Computed values

Within DFT-PBEsol, Ca4PNBr2 (P2/m) is found to have an isotropic shear modulus μ (Hill approximation) of 29.70 GPa, an aggregate Young's modulus Y (VRH) of 73.59 GPa, a Poisson's ratio (Voigt–Reuss–Hill average) of 0.239, a longitudinal sound speed in the polycrystalline material of 5.127 km/s and a S-wave velocity of the polycrystalline material of 3.003 km/s.
Within B3LYP, Mg2BN2Br (C2/c) (at 2 GPa) is found to have a calculated smallest direct gap of 5.666 eV.
SrMgNBr (R-3m, no. 166) was studied in DFT-r2SCAN (remark: without LO-TO splitting), where its highest Γ-point phonon frequency equals 513 1/cm.
ordered Sn0.375Ge0.375Si0.25 (R3m, no. 160) was studied in rSCAN, where its mean density of states in a window of roughly ±0.2 eV centred on EF equals 0.134 states/eV per atom.
Within DFT-PBEsol, HfZr2Au3Ag3Zn3 (Imm2, no. 44) is found to have an average volume per atom of 17.2 Å³ per atom.
Within DFT-r2SCAN, strontium magnesium sulfide (SrMgS4) (I222, no. 23) is found to have an effective mass of electrons of 0.52 mₑ.
Within r2SCAN+D3(BJ), TaMoS3Te (P3m1, no. 156) (remark: doubtful: two programs disagree under rVV10) is found to have a mean density of states in a window of roughly ±0.2 eV centred on EF of 0.256 states/eV per atom.
Within DFT (LDA), rutile SnO2 (P4_2/mnm, no. 136) is found to have a calculated bandgap of 0.92 eV. As measured, it has a band gap of 3.5 eV (rutile).